Q: What does r²SCAN give for oxygen vacancy in TiN(001)/a-HfO2/TiN(001) stack with oxygen content raised by 5.2 atoms per nm² (4.2 Å from the electrode's outer plane at interface 2, in the amorphous HfO2, at a site bonded to 4 Hf, 8.6×10¹³ per cm²) (remark: one site in one model; the defect moves or rebonds away from this site; includes another atom's leaving its site; HSE06 and r2SCAN ended in different structures)?
A: The Bader charge transfer from defect to electrode, in electrons gained by the electrode is 0.64 and the minimum Hf–Hf separation across the vacancy is 3.27 Å.

Q: What does r²SCAN give for interstitial F in a stack of orthorhombic Hf0.5Zr0.5O2 between TiN(111) electrodes with 5.6 more O per nm² (2.1 Å from the electrode's outer plane at interface 2, 6.3×10¹³ per cm²) (remark: one site in one model)?
A: The Bader charge transfer from defect to electrode, in electrons gained by the electrode is -0.30, the d(F–Ti), shortest bond of the F atom is 2.12 Å and the Bader charge on F is -0.79 e.